DFT results

Q: What does r2SCAN meta-GGA give for a Ga atom (with a share of the trapped electrons; neighbours O at 1.89, 1.93 and 1.93 Å; nearest metal In at 2.64 Å; 3.13 Å from the defect) at interstitial H (charge -1; as a hydroxyl; nearest metals Ga at 2.4 Å, Zn at 2.6 Å, In at 2.8 Å, Ga at 3.1 Å and Zn at 3.3 Å) in InGaZnO₄ (amorphous) (remark: not checked against measurements; a learned potential made the glass; metals trap two of the electrons, and in HSE06 such forms are almost never as stable as charge +1; includes a lasting rearrangement of the glass; without the cell's charged background, about 0.2 eV higher per unit of positive charge; with the core hole its sign may differ)?
A: The Ga 1s XPS binding energy shift (initial-state approximation) referenced to the mean of all Ga sites in the defect-free film is 0.28 eV and the initial-state contribution to the Ga 1s binding energy shift, referenced to the same atom with no defect present is 0.31 eV.

Task: estimate the ωB97M-V//ωB97X-D3(BJ) result for gaseous GeCl2(OtBu) (name: (tert-butoxo)dichlorogermanium) (remark: not checked against measurements).
Answer: vertical IP 8.90 eV, vertical electron affinity 2.40 eV, adiabatic electron affinity 3.48 eV and VDE of the anion 4.31 eV

Q: What does r2SCAN+rVV10 give for an Al atom (bonded to 4 O of the surface) of the adsorbed product of the step O-H* + (O)2AlCl* → (O)3Al* + HCl (earlier: AlCl3 monomer binds at O-H and loses Cl as HCl, then the grafted group loses Cl as HCl to another O-H) on a-SiO₂ functionalized with OH at 4.1 groups/nm² (coverage 0.69 per nm²) (remark: one small patch, and a learned potential made the glass; the surface is metastable, as it has a lower form; the product may have lower forms)?
A: The minimum Al–O bond distance to the substrate is 1.72 Å, the d_max(Al–O) to the surface is 2.11 Å and the z − z(top heavy atom of the adsorbate-free surface) is -1.1 Å.

Q: What does B2GP-PLYP-D3(BJ)//ωB97X-D3(BJ) give for the gas-phase dissociative electron attachment e⁻ + MoO(OH) → Mo(OH)⁻ + O (remark: not checked against measurements)?
A: The 0 K thermochemical threshold energy is 6.20 eV.

Task: estimate the ωB97M-V//ωB97X-D3(BJ) result for the gas-phase dissociative ionization e⁻ + SiH2(thf) → SiH(thf)⁺ + H + 2 e⁻ (thf: tetrahydrofuran) (remark: not checked against measurements).
Answer: 0 K thermochemical threshold energy 8.85 eV

Task: estimate the ωB97M-V//ωB97X-D3(BJ) result for gaseous ZrCl4(NMe3) (name: tetrachloro(trimethylamine)zirconium).
Answer: energy change of the cation on relaxation from the neutral geometry (cation consists of weakly bound fragments) -2.05 eV and E(anion, optimized) − E(anion, neutral geometry) -0.45 eV

Q: What does PW6B95-D3(BJ)//ωB97X-D3(BJ) give for the gas-phase reaction HCl + Si(OCH3)(OSiH3)3 → Si(OH)(OSiH3)3 + CH3Cl (second reactant: a molecular model of a methoxy group; surface modeled: silica) (remark: not checked against measurements)?
A: The heat of reaction ΔH at 298 K is -22.6 kJ mol⁻¹.

Task: estimate the scalar-relativistic r2SCAN result for an isolated neutral La–Pt atom pair (lowest electronic state found, classical scattering by the repulsive part of the potential, Pt striking La at rest, by laboratory energy) (remark: not checked against measurements).
Answer: nuclear stopping cross section at 240 eV 638 eV Å², nuclear stopping cross section at 721 eV 1320 eV Å², nuclear stopping cross section at 2404 eV 2640 eV Å² and nuclear stopping cross section at 7213 eV 4480 eV Å²

Task: estimate the optB88-vdW//rev-vdW-DF2 result for CH₂CHCHCCCH₂ adsorbed on the Al/Ir-terminated IrAl(110) surface (remark: the same calculation in rev-vdW-DF2 missed its lab check).
Answer: adsorption energy ΔE_ads (exothermic negative) -3.09 eV and formation energy with CH₄(g) and H₂(g) as reference states 6.13 eV

Q: What does r2SCAN meta-GGA give for a freestanding NW (wire axis ∥ [110], D = 0.58 nm) of WSi₂ [I4/mmm] (9 atoms per repeat, as W3Si6) (remark: this method missed its lab check on elements' work functions; partly reconstructed from the ideal cut; magnetic here, unlike the bulk, perhaps spuriously)?
A: The work function is 4.70 eV.

Q: What does r2SCAN+rVV10 give for the reaction [C5H13O2Si]* + Ru(tmm)(CO)3 → [C5H13O2Si]Ru(tmm)(CO)2* + CO (Ru(tmm)(CO)3 = tricarbonyl(trimethylenemethane)ruthenium) at a full inhibitor layer of trimethoxy(propyl)silane (bound by Si(nPr)(OMe)3 + H* → SiC5H13O2* + CH4O; 1.8 per nm²), less one molecule per cell, on TiN(111) ending in a complete oxygen layer at the would-be nitrogen sites, with every third O atom bonded to H (1.62 nm² cell)?
A: The reacting Ru–O bond distance at the saddle point is 2.83 Å and the reacting Ru–C bond distance at the saddle point is 2.87 Å.

Task: estimate the HISS result for near-interface regular Ga–O bond, a-Al₂O₃ on a-InGa₃Zn₂O₈ (1.3 Å into the amorphous Al2O3 from interface 1, total charge 0, reaction: among the atoms of Ga-O + H2, a step that breaks H-H and forms O-H and Al-H) (remark: one path at one site in one model; not checked against measurements).
Answer: energy of the reaction-path starting point relative to the neutral site and H₂ at infinite separation 0.95 eV and final-state energy relative to the isolated neutral site and gas-phase H₂ 1.93 eV

Task: estimate the ωB97M-V//ωB97X-D3(BJ) result for the polar dissociation of an isolated TeO₂(OH) molecule to TeO(OH)⁺ and O⁻ by electron impact (remark: not checked against measurements).
Answer: 0 K thermochemical threshold energy 9.81 eV

Task: estimate the r2SCAN+rVV10 result for initially bare rutile TiO2(110), after adsorbing 2.6 HCl per nm² (1.15 nm² cell) (remark: from a provisional projection; sensitive to the slab's thickness).
Answer: mean ICOHP of the intact O–Ti back bonds before modification, for surface O bonded to 1 H of the added atoms -6.06 eV and mean ICOHP of remaining oxygen–titanium back bonds after the modification at surface O attached to 1 added H -3.69 eV

Q: What does LC-ωPBE-D3(BJ)/SMD//B3LYP-D4 give for the aqueous cleavage of the Ge-Si bond of GeH-Si at a corner of a ten-atom cage cut from silicon and capped with H, as on a (111) face, with Si elsewhere (a cluster model of SiGe) by HF2⁻ (3 further explicit waters, etchant at 1 mol/L, direct path with no adduct) (remark: this method missed its lab check; the change with temperature is unreliable; ωB97M-V's barriers for Ge and SiGe are far above those from measured etch rates)?
A: The log10 of the Eyring rate constant per bond (s⁻¹) at 80 °C and 1 M etchant is -16.4.

Q: What does r2SCAN+rVV10 give for initially clean Rh(100) after adsorption of 10.5 O atoms per nm² (1.15 nm² cell) (remark: a rebuilt layer, which a real surface needn't reach; its electronic state is in doubt)?
A: The mean net atomic charge (Bader) of added O with 3 Rh neighbors is -0.76 e and the average O-Rh distance for added O with 3 bonded Rh neighbors is 1.981 Å.

Task: estimate the rev-vdW-DF2//r2SCAN+rVV10 result for the reaction Ru(tmm)(CO)3 → RuC7H6O3(NH2)* (in which the surface's Si-N bond parts, with what it took from the surface in brackets; Ru(tmm)(CO)3 = tricarbonyl(trimethylenemethane)ruthenium) on amorphous Si3N4 with 4.3 NH2 and 4.3 NH per nm² (1.16 nm² cell) (remark: r2SCAN+rVV10 missed its lab check on barriers; its edge-sharing tetrahedra may be unusually reactive; one patch of a glass that a learned potential made; the slab has a lower form).
Answer: activation barrier from the adsorbed state 1.55 eV and ΔE‡ relative to the separated reactants 0.97 eV

Q: What does r2SCAN+rVV10//rev-vdW-DF2 give for an adlayer of acac on Al/Ni-terminated NiAl(110) (0.94 nm² cell, acac: acetylacetonate) (remark: not checked against measurements)?
A: The coverage-dependent average formation energy per adsorbate, θ = 1.1 nm⁻², relative to CH₄, H₂O and H₂ in the gas phase is 4.61 eV, the coverage-dependent average formation energy per adsorbate, θ = 2.1 nm⁻², relative to CH₄, H₂O and H₂ in the gas phase is 4.58 eV, the coverage-dependent average formation energy per adsorbate, θ = 3.2 nm⁻², relative to CH₄, H₂O and H₂ in the gas phase is 4.75 eV and the coverage-dependent average formation energy per adsorbate, θ = 4.3 nm⁻², relative to CH₄, H₂O and H₂ in the gas phase is 5.06 eV.

Q: What does HSE06 hybrid DFT give for Pd_Mo defect in a free-standing 2H-MoTe₂ monolayer (remark: a hybrid suits the metal reservoir poorly; a lower bound, as the guest's own compounds aren't counted; not checked against measurements)?
A: The E_form of the neutral defect, Mo-rich, Pd reference: fcc bulk is 1.85 eV and the E_form of the neutral defect, Te-rich, Pd reference: fcc bulk is 0.85 eV.

Task: estimate the HSE06 hybrid DFT result for Ti replacing Zr (Ti_{Zr}) in monoclinic ZrO₂ [P2₁/c] (in its lowest form at each charge) (remark: the supercell may bias an open shell's anisotropy; not checked against measurements).
Answer: lowest of the three principal elastic dipole components, charge -2, Fermi level pinned to the VBM (positive = lattice dilation) -2.7 eV, intermediate principal value of the elastic dipole tensor (positive = expansive) for charge state -2, Fermi level at the VBM 0.6 eV and largest principal value of the elastic dipole tensor in charge state -2 with the Fermi level at the VBM (positive for lattice expansion) 8.2 eV

Q: What does TASK on r2SCAN geometries give for Sb-substituted 4H-SiC (P63mc, 6.25% of Si atoms replaced, dopant density 3.0×10²¹ cm⁻³) (periodic array of neutral dopants, site beside 4 C (quasi-cubic), at the undoped r2SCAN lattice, site symmetry 3m, no spin-orbit coupling) (remark: the same calculation in HSE06 missed its lab check; another form is close in energy, and other methods may prefer it)?
A: The m*_opt (undoped host, rigid bands, same electron concentration) is 0.490 m_0 and the unscreened ħω_p (undoped host, rigid bands, same electron concentration) is 2.92 eV.

Task: estimate the HSE06 on r2SCAN geometries result for a Ga atom (bonded to 5 O at 1.87 to 1.98 Å) in amorphous InGaZnO_x (In/Ga/Zn molar ratio 2/2/1) (defect-free, quenched sample 2) (remark: such values missed their lab check; a learned potential made the glass).
Answer: ⁷¹Ga C_Q -5.7 MHz

Task: estimate the PBE0-D3(BJ)/SMD//B3LYP-D4 result for Si–N bond cleavage by aqueous HF₂⁻ in the silicon nitride cluster model Si(NH₂)F₂-NHSiH₃ (3 further explicit waters, etchant at 1 mol/L, associative path) (remark: this method missed its lab check).
Answer: Gibbs free energy of association of the separated reactants into the reactant complex at 25 °C 25.0 kJ mol⁻¹, ΔG‡(TS1) vs. separated reactants (Si–F formation + H transfer, 25 °C) 37.2 kJ mol⁻¹, ΔG(INT1, adduct) at 25 °C relative to separated reactants -2.7 kJ mol⁻¹, ΔG(TS2, 2 H transfers) vs. separated reactants at 25 °C 22.8 kJ mol⁻¹, relative free energy at 25 °C of the adduct formed as the second intermediate, with the sum of the isolated reactants set to zero -1.3 kJ mol⁻¹ and relative Gibbs energy of the post-reaction complex (25 °C, separated reactants as zero) -79.8 kJ mol⁻¹

Task: estimate the r2SCAN + Landauer transport result for interstitial O at the asymmetric 33.6° grain boundary (-2 -13 5)/(-3 -3 2) (Σ33) in bcc Mo (site ranked 28 of 90 from the most stable by a learned potential, 0.72 solute atoms per nm²) (remark: this method missed its lab check on pure metals' clean boundaries).
Answer: ΔRA relative to the clean boundary 0.036 fΩ m², AR 0.874 fΩ m², average electron reflection coefficient, incident from the (-2 -13 5) grain 51.8 %, average electron reflection coefficient, incident from the (-3 -3 2) grain 51.1 % and area-normalized Landauer conductance 0.5891 ×10¹⁵ S/m²